Formula	Space group	System	Method	E<sub>f</sub> [eV]
ZnAl<sub>4</sub>GeN<sub>6</sub>	Cm	neutral missing Al atom (site 1 of 2), vs. pure elements, 36 atoms/cell	PBEsol	9.0